Calculations on NiCoGe2Si2 in R3m with PBEsol yield a ρ0λ within the basal plane of 15.74 10⁻¹⁶ Ω m², a (ρλ)_c of 15.70 10⁻¹⁶ Ω m², a Poisson's ratio (Hill) of 0.322, a vL (polycrystal) of 6.013 km s⁻¹, a polycrystalline transverse sound velocity of 3.084 km s⁻¹ and a Debye temperature from elastic constants of 429.5 K.
With PBEsol, we obtain for NbTiMo4 in Cmm2 a DOS within ~0.2 eV of EF of 0.820 states/eV per atom, a Voigt–Reuss–Hill shear modulus of 85.44 GPa, an E_VRH of 228.1 GPa, an intraband plasma frequency ωp (isotropic average) of 6.531 eV, a direction-averaged ρλ of 7.072 10⁻¹⁶ Ω m² and a Poisson's ratio (Hill) of 0.335.
Calculations on Nb2S in P4/nmm (+3% strain applied along the [110] axis) with rev-vdW-DF2 yield a DOS within ~0.2 eV of EF of 0.640 states/eV per atom, an E_strain of 10.49 meV per atom and a stress along the uniaxial loading direction (positive for tension) of 6.895 GPa.
With PBEsol, we obtain for Zr3MnO in Pm-3m (-1% uniaxial strain along [110]) a lowest ω_opt(Γ) (< 0 if imaginary) of 128.3 cm^-1.